Relaxed structures from a DFT study of interstitial H near the interface of amorphous HfO2 on monolayer WS2

They can include metastable forms and reference structures, such as a clean host or a free molecule. Learned potentials proposed many of the starting structures, and made any amorphous part.

A periodic cell (H9Hf46O96S32W16, net moment 1 μB), relaxed in r2SCAN+rVV10:
199
Lattice="12.6808 0 0 0 10.9819 0 0 0 19.6542" pbc="T T T"
S 7.632 1.433 1.515
S 6.06 4.165 1.537
S 9.254 4.151 1.537
S 12.418 4.17 1.547
S 1.319 6.919 1.526
S 4.455 6.94 1.547
S 7.647 6.925 1.515
S 10.822 6.912 1.514
S 2.906 9.688 1.53
S 6.06 9.695 1.534
S 9.233 9.694 1.518
S 12.442 9.667 1.464
S 1.291 1.444 1.569
S 4.466 1.444 1.552
S 10.822 1.452 1.555
S 2.902 4.174 1.554
W 10.873 8.777 3.047
W 2.89 0.52 3.113
W 6.056 0.521 3.105
W 9.211 0.535 3.089
W 12.378 0.454 3.09
W 1.325 3.288 3.133
W 4.481 3.267 3.118
W 7.659 3.263 3.092
W 10.827 3.278 3.124
W 2.893 6 3.109
W 6.063 6.011 3.083
W 9.22 5.987 3.075
W 12.413 6.008 3.088
W 1.313 8.754 3.075
W 4.492 8.773 3.101
W 7.633 8.756 3.071
S 1.268 1.41 4.646
S 7.651 6.932 4.633
S 10.804 6.94 4.61
S 9.243 9.641 4.594
S 4.474 1.434 4.68
S 7.638 1.44 4.669
S 10.796 1.424 4.673
S 2.921 4.19 4.702
S 6.08 4.192 4.656
S 9.23 4.187 4.673
S 12.41 4.205 4.679
S 1.314 6.932 4.655
S 4.492 6.932 4.654
S 12.428 9.629 4.652
S 2.892 9.663 4.661
S 6.079 9.673 4.671
H 8.955 10.137 6.709
H 11.361 7.423 6.892
O 2.447 1.982 7.23
H 8.964 3.386 7.152
O 11.895 10.68 7.349
O 12.04 2.59 7.388
H 6.293 5.413 7.438
O 12.177 7.506 7.406
O 9.129 10.787 7.402
Hf 10.698 1.208 7.563
O 1.573 4.75 7.632
O 6.655 6.302 7.595
O 3.613 6.64 7.581
O 5.323 3.864 7.788
O 4.29 9.746 7.873
O 8.926 2.834 7.954
O 1.898 9.723 8.018
Hf 3.596 4.751 8.217
Hf 3.065 0.468 8.33
O 5.126 1.077 8.294
Hf 1.05 2.834 8.342
O 11.046 4.99 8.391
O 7.527 8.988 8.513
Hf 12.642 9.282 8.457
Hf 0.123 5.836 8.582
Hf 6.549 2.576 8.703
Hf 3.269 8.157 8.715
Hf 5.946 10.212 8.888
O 1.315 7.476 9.149
O 7.456 0.683 9.3
O 1.036 1.108 9.331
Hf 7.164 7.065 9.283
O 9.086 6.444 9.416
O 10.672 8.87 9.441
Hf 9.061 10.083 9.446
O 10.405 0.755 9.479
O 3.005 3.21 9.537
O 7.439 4.391 9.586
Hf 9.572 4.421 9.592
O 5.255 8.038 9.646
O 0.708 4.258 10.021
O 3.607 5.634 10.081
O 3.133 0.116 10.338
O 12.141 6.552 10.45
O 0.457 9.671 10.405
O 5.895 2.55 10.572
O 11.094 3.216 10.562
O 5.748 10.573 10.825
Hf 10.175 7.373 10.944
O 3.053 8.236 10.914
O 8.411 8.56 10.884
O 8.494 2.658 11.071
O 6.541 6.23 11.129
Hf 1.139 0.5 11.215
Hf 0.88 7.884 11.248
Hf 10.242 1.618 11.336
Hf 2.756 4.062 11.337
O 10.2 5.344 11.379
Hf 4.618 6.816 11.413
O 8.824 10.954 11.38
Hf 7.027 1.064 11.519
Hf 6.812 4.17 11.567
Hf 12.138 4.715 11.617
Hf 4 10.07 11.834
O 1.463 5.617 11.986
O 1.758 2.313 12.075
O 11.626 8.301 12.118
O 11.987 0.773 12.201
O 4.785 4.496 12.168
O 5.32 8.552 12.467
O 2.055 10.261 12.553
Hf 8.205 9.324 12.803
O 9.308 7.384 12.986
O 4.452 0.504 13.102
O 6.743 2.466 13.089
O 8.21 4.619 13.065
O 1.429 7.943 13.167
O 12.244 3.555 13.307
O 3.749 6.611 13.307
O 7.065 10.893 13.28
O 9.767 1.752 13.36
O 2.699 4.102 13.611
O 12.117 6.141 13.605
O 9.911 9.835 13.587
Hf 1.755 6.147 14.043
Hf 11.054 8.016 14.037
Hf 11.169 0.399 14.12
Hf 1.298 2.636 14.115
O 6.059 5.997 14.171
Hf 8.365 2.916 14.331
Hf 4.56 4.601 14.412
Hf 8.114 6.225 14.386
Hf 5.167 7.862 14.362
O 7.351 8.219 14.437
Hf 1.597 9.553 14.444
O 12.252 9.68 14.531
Hf 5.614 0.813 14.616
O 1.638 0.627 14.689
O 3.483 8.914 14.874
O 4.763 2.693 15.036
Hf 11.488 4.724 14.996
O 10.117 6.239 15.166
O 12.333 1.801 15.338
O 0.828 4.571 15.262
O 5.8 9.836 15.443
O 7.825 4.49 15.513
O 0.992 7.537 15.531
O 7.372 1.679 15.628
O 10.137 3.288 15.597
O 3.262 5.756 15.582
O 10.152 0.47 15.835
O 10.12 8.603 15.957
O 2.159 2.681 16.096
O 4.148 0.55 16.22
O 5.268 7.617 16.421
O 7.95 6.815 16.513
O 5.296 4.567 16.61
Hf 7.166 8.73 16.613
Hf 1.173 0.888 16.74
O 1.808 9.875 16.683
Hf 4.072 9.551 16.75
Hf 10.965 2.021 17.011
O 11.758 5.343 16.957
Hf 4.186 2.506 17.062
O 8.102 10.399 17.143
Hf 1.217 4.242 17.238
Hf 10.313 6.875 17.193
Hf 7.236 4.992 17.357
Hf 1.096 7.953 17.413
Hf 10.245 10.093 17.367
O 12.066 0.158 17.467
Hf 3.903 6.063 17.482
Hf 7.622 1.441 17.605
O 0.053 2.713 17.8
O 1.681 6.097 17.902
O 3.176 8.037 17.861
O 11.814 8.144 17.875
O 8.019 3.323 17.999
O 3.164 4.105 17.988
O 5.729 1.735 18.067
O 5.746 9.384 18.093
O 9.669 1.101 18.239
O 2.662 1.249 18.202
O 9.151 8.396 18.288
O 9.12 5.642 18.376
O 5.76 5.986 18.59
H 5.955 10.064 18.746
H 9.464 4.908 18.901
H 2.393 1.493 19.099
H 8.993 8.261 19.23
H 5.951 6.589 19.317

A periodic cell (H9Hf46O96S32W16, net moment 1 μB), relaxed in r2SCAN+rVV10:
199
Lattice="12.6808 0 0 0 10.9819 0 0 0 19.6542" pbc="T T T"
S 7.601 1.328 1.522
S 6.024 4.065 1.532
S 9.222 4.055 1.527
S 1.288 6.82 1.534
S 7.617 6.829 1.518
S 10.798 6.816 1.517
S 2.875 9.581 1.549
S 12.408 9.565 1.499
S 1.247 1.316 1.628
S 4.427 1.332 1.56
S 10.794 1.342 1.575
S 2.859 4.061 1.559
S 12.393 4.06 1.555
S 4.425 6.835 1.552
S 6.029 9.585 1.55
S 9.208 9.591 1.556
W 12.336 0.342 3.132
W 2.864 0.408 3.138
W 6.025 0.417 3.115
W 9.173 0.442 3.11
W 4.447 3.162 3.119
W 7.625 3.161 3.088
W 10.792 3.182 3.126
W 2.861 5.892 3.111
W 6.034 5.907 3.084
W 9.195 5.888 3.073
W 12.382 5.905 3.093
W 1.283 8.647 3.095
W 4.461 8.663 3.114
W 7.601 8.653 3.089
W 10.842 8.659 3.073
W 1.292 3.181 3.154
S 7.624 6.822 4.636
S 10.774 6.822 4.624
S 9.21 9.538 4.615
S 1.24 1.304 4.68
S 4.449 1.335 4.691
S 7.598 1.349 4.679
S 10.755 1.341 4.69
S 2.892 4.088 4.707
S 6.049 4.088 4.653
S 9.193 4.09 4.669
S 12.374 4.106 4.686
S 1.285 6.819 4.664
S 4.462 6.818 4.659
S 2.866 9.549 4.681
S 12.397 9.512 4.68
S 6.046 9.569 4.685
H 8.969 10.125 6.684
H 11.318 7.452 6.909
H 8.981 3.413 7.154
O 2.488 2.076 7.254
O 11.9 10.691 7.304
O 12.038 2.599 7.373
H 6.273 5.441 7.415
O 12.149 7.532 7.397
O 9.142 10.776 7.377
Hf 10.7 1.214 7.526
O 1.581 4.78 7.636
O 6.682 6.312 7.565
O 3.631 6.635 7.648
O 5.32 3.893 7.802
O 4.302 9.81 7.831
O 8.92 2.841 7.94
O 1.904 9.796 7.993
Hf 3.096 0.545 8.328
O 5.165 1.11 8.275
Hf 3.584 4.74 8.274
Hf 1.027 2.872 8.356
O 11.022 5 8.372
Hf 12.651 9.31 8.427
O 7.557 8.981 8.493
Hf 0.107 5.846 8.584
Hf 3.252 8.237 8.648
Hf 6.586 2.61 8.655
Hf 5.974 10.22 8.851
O 1.302 7.525 9.098
O 7.489 0.691 9.266
O 1.042 1.129 9.312
Hf 7.196 7.047 9.261
O 10.436 0.747 9.442
O 9.112 6.446 9.432
O 10.703 8.862 9.44
Hf 9.093 10.07 9.412
O 2.987 3.216 9.605
O 7.465 4.431 9.57
Hf 9.6 4.417 9.615
O 5.293 8.099 9.584
O 0.614 4.274 9.945
O 3.682 5.583 10.166
O 3.167 0.204 10.339
O 0.449 9.717 10.388
O 5.947 2.56 10.528
O 12.188 6.555 10.47
O 11.121 3.209 10.595
O 3.063 8.321 10.79
O 5.784 10.575 10.793
Hf 10.209 7.368 10.946
O 8.436 8.548 10.87
O 8.546 2.676 11.029
O 6.499 6.242 11.103
Hf 1.177 0.546 11.199
Hf 0.89 7.946 11.201
Hf 10.288 1.589 11.312
Hf 4.623 6.986 11.302
O 8.86 10.945 11.33
Hf 7.086 1.081 11.428
Hf 2.919 4.032 11.445
O 10.253 5.355 11.398
Hf 6.836 4.187 11.556
Hf 12.191 4.685 11.647
Hf 4.032 10.19 11.865
O 1.493 5.481 12.002
O 1.783 2.332 12.117
O 11.647 8.269 12.144
O 12.034 0.79 12.192
O 4.872 4.268 12.28
O 5.242 8.611 12.517
O 2.074 10.265 12.515
Hf 8.245 9.314 12.771
O 8.205 4.704 13.035
O 9.285 7.412 13.011
O 4.534 0.634 13.07
O 6.848 2.461 13.06
O 3.764 6.556 13.131
O 1.527 7.914 13.073
O 7.133 10.902 13.199
O 9.819 1.746 13.317
O 12.333 3.638 13.424
O 9.951 9.857 13.514
O 2.78 4.068 13.711
O 12.206 6.196 13.757
Hf 1.802 6.108 14.017
Hf 11.205 0.388 14.101
Hf 11.046 7.997 14.062
Hf 1.335 2.632 14.163
O 6.065 5.975 14.165
Hf 8.513 3.043 14.263
Hf 4.659 4.509 14.441
Hf 8.094 6.31 14.415
Hf 5.02 7.736 14.35
O 7.204 8.33 14.427
Hf 1.611 9.488 14.406
Hf 5.892 0.909 14.462
O 12.258 9.643 14.546
O 1.737 0.582 14.677
O 3.544 9.072 14.873
O 4.791 2.54 15.147
O 10.072 6.243 15.189
Hf 11.63 4.843 15.254
O 12.435 1.756 15.369
O 0.99 4.636 15.403
O 1.243 7.556 15.425
O 10.205 3.36 15.458
O 7.886 4.564 15.512
O 3.491 5.935 15.459
O 7.53 1.81 15.564
O 5.713 10.3 15.671
O 10.181 0.506 15.785
O 9.997 8.724 15.891
O 2.242 2.634 16.129
O 5.261 7.778 16.39
O 5.373 4.591 16.536
O 7.907 6.95 16.511
Hf 7.091 8.883 16.593
Hf 1.291 0.75 16.721
O 1.624 9.729 16.656
O 12.01 6.332 16.764
Hf 10.993 2.102 16.927
Hf 3.935 9.56 16.853
Hf 4.227 2.481 17.101
O 8.106 10.497 17.13
O 3.394 0.542 17.21
Hf 10.21 7.138 17.167
O 12.018 3.785 17.31
Hf 7.263 5.066 17.342
Hf 0.885 7.755 17.311
Hf 1.344 4.075 17.369
Hf 3.927 6.089 17.44
Hf 10.292 10.203 17.376
Hf 7.676 1.511 17.538
O 12.087 0.397 17.552
O 3.074 7.989 17.809
O 1.768 5.966 17.879
O 11.69 8.585 17.859
O 5.759 1.606 17.976
O 3.385 4.097 18.005
O 7.91 3.399 18.077
O 5.675 9.421 18.147
O 9.678 1.224 18.189
O 9.215 5.657 18.247
O 9.068 8.552 18.313
O 1.336 2.179 18.35
O 5.765 6.075 18.537
H 5.866 10.221 18.657
H 9.583 4.934 18.77
H 0.975 1.929 19.214
H 5.948 6.716 19.235
H 8.975 8.493 19.272

A periodic cell (H9Hf46O96S32W16, charge -1), relaxed in r2SCAN+rVV10:
199
Lattice="12.6808 0 0 0 10.9819 0 0 0 19.6542" pbc="T T T"
H 12.299 2.758 0.426
S 12.344 3.905 1.277
S 1.262 1.337 1.524
S 10.771 1.347 1.542
S 4.412 1.371 1.526
S 7.591 1.368 1.509
S 2.838 4.13 1.533
S 6.003 4.117 1.512
S 9.192 4.119 1.518
S 10.822 6.825 1.539
S 4.394 6.88 1.545
S 7.606 6.867 1.508
S 2.844 9.61 1.528
S 6.002 9.618 1.545
S 9.19 9.617 1.535
S 12.369 9.601 1.519
S 1.217 6.834 1.557
W 1.216 3.205 3.043
W 12.357 0.439 3.095
W 2.842 0.454 3.106
W 6.005 0.467 3.093
W 9.165 0.461 3.094
W 4.422 3.202 3.085
W 7.596 3.204 3.066
W 10.813 3.212 3.051
W 2.825 5.957 3.108
W 6.013 5.956 3.071
W 9.194 5.963 3.079
W 1.268 8.69 3.098
W 4.423 8.703 3.104
W 7.587 8.688 3.08
W 10.783 8.685 3.078
W 12.359 5.972 3.206
S 1.239 1.385 4.638
S 10.753 1.386 4.649
S 2.836 4.113 4.649
S 6.018 4.13 4.629
S 9.185 4.124 4.632
S 4.439 6.86 4.65
S 7.596 6.862 4.634
S 9.18 9.587 4.612
S 12.363 9.593 4.639
S 4.425 1.384 4.661
S 7.584 1.392 4.653
S 12.358 4.112 4.658
S 1.29 6.887 4.704
S 10.729 6.883 4.672
S 2.843 9.613 4.671
S 6.018 9.614 4.664
H 8.978 10.114 6.692
H 11.32 7.442 6.915
H 8.985 3.41 7.158
O 2.49 2.04 7.252
O 11.913 10.68 7.312
O 12.046 2.591 7.399
H 6.29 5.431 7.435
O 12.154 7.519 7.4
O 9.151 10.77 7.38
Hf 10.714 1.203 7.536
O 1.597 4.765 7.64
O 6.69 6.304 7.587
O 3.648 6.625 7.657
O 5.332 3.877 7.806
O 4.313 9.79 7.846
O 8.922 2.829 7.938
O 1.913 9.775 8.003
Hf 3.103 0.521 8.338
O 5.173 1.095 8.283
Hf 3.599 4.732 8.281
Hf 1.046 2.855 8.366
O 11.021 4.99 8.376
Hf 12.658 9.291 8.434
O 7.563 8.972 8.503
Hf 0.111 5.826 8.586
Hf 6.595 2.597 8.673
Hf 3.264 8.218 8.669
Hf 5.982 10.209 8.87
O 1.31 7.505 9.099
O 7.5 0.68 9.27
O 1.055 1.115 9.327
Hf 7.202 7.039 9.287
O 10.449 0.736 9.448
O 9.116 6.434 9.445
O 10.71 8.852 9.443
Hf 9.102 10.06 9.421
O 2.996 3.201 9.602
O 7.47 4.419 9.585
Hf 9.606 4.401 9.629
O 5.299 8.084 9.61
O 0.616 4.263 9.942
O 3.704 5.565 10.171
O 3.18 0.18 10.345
O 0.455 9.698 10.391
O 5.954 2.546 10.543
O 12.185 6.547 10.467
O 11.129 3.199 10.601
O 3.067 8.29 10.806
O 5.8 10.572 10.806
O 8.443 8.538 10.875
O 8.564 2.661 11.024
Hf 10.214 7.355 10.964
O 6.512 6.234 11.13
Hf 1.179 0.523 11.216
Hf 0.888 7.926 11.207
Hf 10.316 1.572 11.33
Hf 4.626 6.96 11.337
O 8.881 10.93 11.336
Hf 7.11 1.073 11.446
O 10.254 5.34 11.406
Hf 2.932 4.013 11.451
Hf 6.849 4.17 11.578
Hf 12.199 4.681 11.657
Hf 4.047 10.181 11.88
O 1.519 5.466 11.988
O 1.801 2.311 12.111
O 12.05 0.768 12.216
O 11.644 8.264 12.154
O 4.883 4.285 12.289
O 5.26 8.604 12.512
O 2.088 10.248 12.521
Hf 8.267 9.301 12.785
O 9.29 7.399 13.016
O 4.551 0.626 13.078
O 6.867 2.447 13.06
O 8.206 4.689 13.057
O 1.521 7.897 13.069
O 3.773 6.569 13.184
O 7.15 10.888 13.207
O 9.817 1.709 13.315
O 12.32 3.593 13.389
O 9.963 9.839 13.543
O 2.796 4.043 13.694
O 12.206 6.166 13.685
Hf 1.805 6.088 14.021
Hf 11.069 7.953 14.087
Hf 11.191 0.375 14.157
Hf 1.347 2.609 14.159
O 6.042 5.971 14.218
Hf 8.55 3.031 14.305
Hf 8.077 6.297 14.423
Hf 5.057 7.772 14.367
O 7.212 8.327 14.427
Hf 1.623 9.462 14.414
Hf 5.914 0.899 14.475
Hf 4.654 4.491 14.467
O 12.266 9.602 14.572
O 1.738 0.556 14.687
O 3.575 9.103 14.867
O 4.812 2.524 15.146
Hf 11.583 4.793 15.204
O 10.02 6.185 15.164
O 0.961 4.576 15.344
O 12.461 1.772 15.361
O 1.376 7.545 15.414
O 10.205 3.282 15.483
O 7.836 4.542 15.537
O 3.449 5.832 15.51
O 7.543 1.802 15.561
O 5.729 10.295 15.68
O 10.2 0.55 15.83
O 9.952 8.718 15.899
O 2.297 2.614 16.117
O 5.266 7.802 16.398
O 12.008 6.546 16.462
O 7.879 6.941 16.504
O 5.316 4.524 16.613
Hf 7.104 8.899 16.631
Hf 1.31 0.737 16.733
O 1.664 9.686 16.671
Hf 3.92 9.524 16.877
Hf 11.243 2.101 17.056
Hf 4.26 2.481 17.114
Hf 10.193 7.124 17.145
O 11.857 4.091 17.185
O 8.101 10.537 17.174
O 3.369 0.548 17.308
Hf 1.262 4.004 17.309
Hf 0.852 7.742 17.286
O 12.093 0.143 17.425
Hf 7.228 5.081 17.361
Hf 10.282 10.193 17.377
Hf 7.766 1.565 17.533
Hf 3.835 6.009 17.482
O 3.086 7.932 17.827
O 5.819 1.577 17.929
O 1.663 5.937 17.87
O 0.592 2.226 18.019
O 11.624 8.486 17.951
O 3.28 4.012 18.067
O 9.767 1.288 18.209
O 7.846 3.444 18.165
O 9.19 5.666 18.249
O 5.672 9.461 18.163
O 8.973 8.526 18.275
O 5.7 6.081 18.543
H 5.857 10.323 18.567
H 9.556 4.916 18.733
H 5.861 6.779 19.188
H 8.87 8.404 19.227

A periodic cell (H9Hf46O96S32W16, charge -1), relaxed in r2SCAN+rVV10:
199
Lattice="12.6808 0 0 0 10.9819 0 0 0 19.6542" pbc="T T T"
S 1.202 1.242 1.528
S 4.365 1.247 1.53
S 7.542 1.245 1.523
S 2.78 3.969 1.524
S 5.948 3.982 1.51
S 9.147 3.975 1.532
S 12.292 3.963 1.514
S 1.206 6.724 1.487
S 4.359 6.743 1.52
S 7.545 6.738 1.503
S 10.718 6.728 1.492
S 2.796 9.493 1.514
S 5.954 9.489 1.539
S 9.134 9.507 1.54
S 12.314 9.497 1.5
S 10.722 1.258 1.564
W 2.785 0.33 3.099
W 5.954 0.332 3.096
W 9.12 0.34 3.104
W 12.309 0.321 3.101
W 1.197 3.076 3.094
W 4.372 3.075 3.1
W 7.538 3.08 3.08
W 10.721 3.089 3.132
W 2.786 5.809 3.068
W 5.958 5.821 3.066
W 9.128 5.822 3.066
W 12.307 5.805 3.055
W 1.21 8.558 3.064
W 4.371 8.568 3.088
W 7.536 8.561 3.079
W 10.737 8.559 3.057
S 5.962 4.004 4.642
S 1.208 6.726 4.627
S 4.375 6.726 4.633
S 7.543 6.734 4.629
S 10.718 6.729 4.615
S 9.138 9.45 4.614
S 2.782 9.467 4.649
S 12.316 9.454 4.625
S 1.197 1.238 4.661
S 4.37 1.243 4.665
S 10.708 1.24 4.671
S 7.529 1.257 4.66
S 2.792 3.998 4.658
S 9.112 4.012 4.657
S 12.314 4.019 4.665
S 5.96 9.475 4.66
H 9.001 10.107 6.704
H 11.249 7.475 7.005
O 2.494 2.083 7.241
H 9.015 3.428 7.166
O 12.059 2.598 7.35
O 11.925 10.693 7.278
O 12.132 7.553 7.388
O 9.168 10.785 7.368
Hf 10.727 1.211 7.55
H 6.298 5.454 7.455
O 1.607 4.803 7.631
O 6.714 6.327 7.574
O 3.652 6.656 7.66
O 5.341 3.913 7.818
O 4.323 9.84 7.822
O 8.944 2.835 7.934
O 1.921 9.83 7.986
Hf 3.119 0.572 8.339
O 5.191 1.133 8.275
Hf 3.607 4.762 8.305
Hf 1.041 2.895 8.355
O 11.026 5.016 8.352
Hf 12.668 9.325 8.434
O 7.584 8.997 8.491
Hf 0.116 5.861 8.585
Hf 3.266 8.271 8.643
Hf 6.616 2.625 8.676
Hf 5.997 10.235 8.858
O 1.307 7.558 9.066
O 7.518 0.703 9.261
O 1.057 1.163 9.326
Hf 7.228 7.062 9.281
O 9.141 6.469 9.441
O 10.726 8.88 9.438
Hf 9.111 10.081 9.428
O 10.477 0.745 9.452
O 2.988 3.234 9.611
O 7.497 4.449 9.576
Hf 9.629 4.432 9.632
O 5.321 8.133 9.573
O 0.593 4.298 9.912
O 3.737 5.58 10.184
O 3.197 0.232 10.341
O 0.472 9.753 10.383
O 5.973 2.574 10.537
O 12.211 6.583 10.467
O 11.14 3.223 10.603
O 3.077 8.342 10.761
O 5.818 10.593 10.794
O 8.458 8.566 10.874
O 8.575 2.684 11.015
Hf 10.236 7.386 10.973
O 6.518 6.26 11.11
Hf 1.197 0.588 11.223
Hf 0.897 7.982 11.196
Hf 10.331 1.596 11.334
Hf 4.642 7.031 11.298
O 8.891 10.959 11.334
O 10.278 5.372 11.397
Hf 7.12 1.1 11.451
Hf 2.981 4.029 11.481
Hf 6.876 4.198 11.578
Hf 12.226 4.709 11.665
Hf 4.068 10.237 11.884
O 1.541 5.452 11.986
O 1.822 2.357 12.14
O 12.064 0.796 12.211
O 11.664 8.307 12.152
O 4.921 4.252 12.306
O 5.246 8.637 12.518
O 2.11 10.301 12.511
Hf 8.29 9.334 12.792
O 4.597 0.701 13.039
O 8.243 4.718 13.041
O 9.319 7.431 13.011
O 1.553 7.937 13.04
O 6.899 2.481 13.058
O 3.777 6.573 13.096
O 7.167 10.917 13.21
O 9.837 1.738 13.31
O 12.344 3.621 13.4
O 9.988 9.869 13.545
O 12.226 6.192 13.637
O 2.835 4.085 13.729
Hf 1.828 6.116 14.012
Hf 11.105 7.974 14.099
Hf 11.212 0.408 14.165
Hf 1.373 2.675 14.221
O 6.075 5.991 14.158
Hf 8.585 3.071 14.303
Hf 8.097 6.333 14.405
Hf 5.02 7.748 14.358
O 7.215 8.361 14.409
Hf 1.655 9.515 14.398
Hf 5.936 0.954 14.474
Hf 4.7 4.511 14.456
O 12.293 9.634 14.573
O 1.77 0.616 14.697
O 3.614 9.173 14.844
O 10.031 6.198 15.146
O 4.801 2.548 15.159
Hf 11.635 4.829 15.189
O 12.468 1.801 15.365
O 0.996 4.64 15.364
O 3.565 5.99 15.425
O 1.437 7.61 15.37
O 10.233 3.322 15.469
O 7.845 4.577 15.521
O 7.554 1.854 15.556
O 5.751 10.38 15.701
O 10.19 0.593 15.819
O 9.935 8.753 15.89
O 2.272 2.656 16.215
O 12.021 6.682 16.334
O 5.3 7.857 16.376
O 7.891 6.969 16.481
O 5.337 4.573 16.583
Hf 7.131 8.938 16.589
O 1.692 9.735 16.647
Hf 1.308 0.781 16.747
Hf 3.958 9.601 16.863
Hf 11.248 2.147 17.053
Hf 4.249 2.541 17.127
Hf 10.203 7.151 17.119
O 11.839 4.169 17.183
Hf 0.87 7.825 17.23
O 8.105 10.584 17.174
O 3.375 0.593 17.349
Hf 7.236 5.122 17.342
O 12.087 0.128 17.385
Hf 3.854 6.096 17.43
Hf 10.274 10.23 17.363
Hf 7.768 1.609 17.525
Hf 1.228 4.059 17.519
O 1.724 6.068 17.714
O 3.151 8.03 17.842
O 5.827 1.642 17.945
O 0.491 2.209 18.03
O 11.61 8.486 17.969
O 3.339 4.116 18.068
O 9.772 1.323 18.211
O 7.866 3.491 18.16
O 8.954 8.548 18.245
O 5.718 9.49 18.157
O 9.204 5.708 18.252
O 5.723 6.162 18.523
H 5.921 10.356 18.541
H 9.585 4.915 18.647
H 5.897 6.97 19.02
H 8.835 8.412 19.191
H 0.991 4.389 19.414
